Calculated properties

Crystal; System; Method; Remark; Result
amorphous oxide with a metal composition of In:Ga:Zn = 4:1:1; "O atom (bonded to 2 In and 1 Ga; 3.06 Å from the defect) at an O vacancy with one H 3.7 Å away (charge -1; as H on metal; the missing O was bonded to 4 In; the metals nearest to the vacant site are Ga at 1.7 Å, In at 1.7 Å, In at 1.8 Å, In at 3.2 Å and Zn at 3.6 Å)"; r2SCAN; "such values missed their lab check; a learned potential made the glass; it may ionize in a larger cell; metals trap two of the electrons, and in HSE06 such forms are almost never as stable as charge +1; the sign means little, as η is near 1"; "¹⁷O QCC (C_Q) -3.48 MHz; η_Q 0.95"
a-Ga₂O₃; O atom (bonded to 3 Ga at 1.84 to 1.94 Å) (the 3rd highest in coupling of 3 such), undefected host, quenched structure no. 7; r2SCAN with semicore states; "such values missed their lab check; a learned potential made the glass"; ¹⁷O QCC (C_Q) 4.47 MHz
amorphous indium zinc oxide with an atomic In:Zn ratio of 1:5; O atom (bonded to 1 In and 3 Zn at 1.99 to 2.15 Å), undefected host, quenched structure no. 4; r2SCAN with semicore states; "such values missed their lab check; a learned potential made the glass"; ¹⁷O QCC (C_Q) -1.82 MHz
amorphous In-Ga-Zn oxide (In:Ga:Zn = 2:1:3); O atom (bonded to 4 Zn at 1.90 to 1.99 Å), defect-free, quenched sample 7; r2SCAN with semicore states; "such values missed their lab check; a learned potential made the glass"; ¹⁷O QCC (C_Q) 1.63 MHz
amorphous indium zinc oxide with an atomic In:Zn ratio of 5:1; "O atom (bonded to 4 In; 3.86 Å from the defect) at two interstitial H from a split H2 (charge 0; as one H on metal and a hydroxyl; the metals nearest to either H are In at 1.8 Å, Zn at 2.3 Å, In at 2.6 Å, In at 2.8 Å and In at 3.2 Å)"; LAK on r2SCAN geometries; "such values missed their lab check; a learned potential made the glass"; ¹⁷O QCC (C_Q) -1.31 MHz
amorphous indium gallium oxide with an atomic In:Ga ratio of 2:1; O atom (bonded to 2 In and 1 Ga at 1.82 to 2.17 Å), undefected host, quenched structure no. 8; LAK on r2SCAN geometries; "such values missed their lab check; a learned potential made the glass"; ¹⁷O QCC (C_Q) 3.24 MHz
amorphous In-Zn oxide (In:Zn = 1:1); "O atom (bonded to 4 Zn; 3.36 Å from the defect) at an O vacancy (charge +2; the missing O was bonded to 2 In and 2 Zn; nearest metals Zn at 2.4 Å, In at 2.5 Å, Zn at 2.7 Å, In at 2.8 Å and Zn at 2.9 Å)"; HSE06 on r2SCAN geometries; "such values missed their lab check; a learned potential made the glass"; ¹⁷O QCC (C_Q) 2.68 MHz
amorphous gallium zinc oxide with an atomic Ga:Zn ratio of 1:5; O atom (bonded to 4 Zn at 1.92 to 2.07 Å), undefected host, quenched structure no. 3; LAK on r2SCAN geometries; "such values missed their lab check; a learned potential made the glass"; ¹⁷O QCC (C_Q) 3.35 MHz